Simulation summary

According to DFT-r2SCAN, TaMoN (P4/nmm) (at 600 K) has a cubic forces at classical thermal displacements percent of harmonic of 15, a four phonon percent of heat carrying phonons scattering of 15 and a tunnelling percent of conductivity of 1.

According to DFT-r2SCAN, the calcium zirconium vanadium oxide CaZrV2O8 (I-4m2) (T = 300 K) has a cubic forces at classical thermal displacements percent of harmonic of 14, a four phonon percent of heat carrying phonons scattering of 9 and a tunnelling percent of conductivity of 10.

According to DFT-r2SCAN, the lutetium copper sulfide LuCuS2 (P3m1) (T = 300 K) has a cubic forces at classical thermal displacements percent of harmonic of 21, a four phonon percent of heat carrying phonons scattering of 16 and a tunnelling percent of conductivity of 2.

According to r²SCAN+U, the strontium yttrium cobalt oxide Sr3YCoO6 (R-3c) (T = 600 K) has a cubic forces at classical thermal displacements percent of harmonic of 19, a four phonon percent of heat carrying phonons scattering of 8 and a tunnelling percent of conductivity of 16.

According to DFT-r2SCAN, SrZrSi3O9 (P-6c2) (T = 300 K) has a cubic forces at classical thermal displacements percent of harmonic of 13, a four phonon percent of heat carrying phonons scattering of 8 and a tunnelling percent of conductivity of 14.

At the r²SCAN+rVV10 level, BaAgScSe3 (P21/m) (at 300 K) shows a cubic forces at classical thermal displacements percent of harmonic of 20, a four phonon percent of heat carrying phonons scattering of 10 and a tunnelling percent of conductivity of 11.

At the r²SCAN+U level, Ca2MoO4 (Pbca) (at 600 K) shows a cubic forces at classical thermal displacements percent of harmonic of 23, a four phonon percent of heat carrying phonons scattering of 9 and a tunnelling percent of conductivity of 26.

At the DFT-r2SCAN level, the manganese aluminum chromium sulfide Mn2AlCr3S8 (R-3m) (T = 600 K) shows a cubic forces at classical thermal displacements percent of harmonic of 23, a four phonon percent of heat carrying phonons scattering of 8 and a tunnelling percent of conductivity of 5.

According to DFT-r2SCAN, YBi2O4Cl (P4/mmm) (T = 600 K) has a cubic forces at classical thermal displacements percent of harmonic of 21, a four phonon percent of heat carrying phonons scattering of 14 and a tunnelling percent of conductivity of 10.

According to r²SCAN+U, wolframite-type iron(III) niobate (T = 300 K) has a cubic forces at classical thermal displacements percent of harmonic of 14, a four phonon percent of heat carrying phonons scattering of 4 and a tunnelling percent of conductivity of 7.

According to r²SCAN+rVV10, the indium aluminum sulfide InAlS3 (Cmc21) (T = 600 K) has a cubic forces at classical thermal displacements percent of harmonic of 23, a four phonon percent of heat carrying phonons scattering of 14 and a tunnelling percent of conductivity of 16.

According to DFT-r2SCAN, DyZnPO (R-3m) (T = 600 K) has a cubic forces at classical thermal displacements percent of harmonic of 25, a four phonon percent of heat carrying phonons scattering of 12 and a tunnelling percent of conductivity of 7.

At the DFT-r2SCAN level, Heusler Co2MnGa (Fm-3m) (at 300 K) shows a cubic forces at classical thermal displacements percent of harmonic of 14, a four phonon percent of heat carrying phonons scattering of 13 and a tunnelling percent of conductivity of 2.

At the r²SCAN+rVV10 level, the barium tin sulfide BaSn3S6 (P21/m) (T = 300 K) shows a cubic forces at classical thermal displacements percent of harmonic of 19, a four phonon percent of heat carrying phonons scattering of 9 and a tunnelling percent of conductivity of 17.

At the DFT-r2SCAN level, SrAu2S4 (I41/a) (at 300 K) shows a cubic forces at classical thermal displacements percent of harmonic of 17, a four phonon percent of heat carrying phonons scattering of 7 and a tunnelling percent of conductivity of 2.

According to DFT-r2SCAN, Ba3LaRuIrO9 (P63mc) (at 300 K) has a cubic forces at classical thermal displacements percent of harmonic of 17, a four phonon percent of heat carrying phonons scattering of 13 and a tunnelling percent of conductivity of 35.

According to r²SCAN+rVV10, Cs2PdI2Br4 (I4/mmm) (T = 300 K) has a cubic forces at classical thermal displacements percent of harmonic of 23, a four phonon percent of heat carrying phonons scattering of 21 and a tunnelling percent of conductivity of 26.

At the DFT-r2SCAN level, AgGa5Se4S4 (P-42m) (T = 600 K) shows a cubic forces at classical thermal displacements percent of harmonic of 25, a four phonon percent of heat carrying phonons scattering of 26 and a tunnelling percent of conductivity of 15.

According to DFT-r2SCAN, the aluminum titanium oxide Al4TiO8 (C2/m) (T = 600 K) has a cubic forces at classical thermal displacements percent of harmonic of 18, a four phonon percent of heat carrying phonons scattering of 11 and a tunnelling percent of conductivity of 13.

According to r²SCAN+rVV10, Ca3In2As4 (Pnnm) (at 600 K) has a cubic forces at classical thermal displacements percent of harmonic of 27, a four phonon percent of heat carrying phonons scattering of 19 and a tunnelling percent of conductivity of 23.

According to DFT-r2SCAN, CaAu2O4 (I41/a) (at 300 K) has a cubic forces at classical thermal displacements percent of harmonic of 14, a four phonon percent of heat carrying phonons scattering of 4 and a tunnelling percent of conductivity of 2.

At the r²SCAN+rVV10 level, Ag2BeSnSe4 (I-4) (at 300 K) shows a cubic forces at classical thermal displacements percent of harmonic of 22, a four phonon percent of heat carrying phonons scattering of 36 and a tunnelling percent of conductivity of 16.

According to r²SCAN+rVV10, Mg2SiSe4 (I-42m) (at 300 K) has a cubic forces at classical thermal displacements percent of harmonic of 18, a four phonon percent of heat carrying phonons scattering of 12 and a tunnelling percent of conductivity of 2.

At the DFT-r2SCAN level, the bismuth palladium oxide Bi2PdO4 (P4/ncc) (T = 600 K) shows a cubic forces at classical thermal displacements percent of harmonic of 24, a four phonon percent of heat carrying phonons scattering of 11 and a tunnelling percent of conductivity of 14.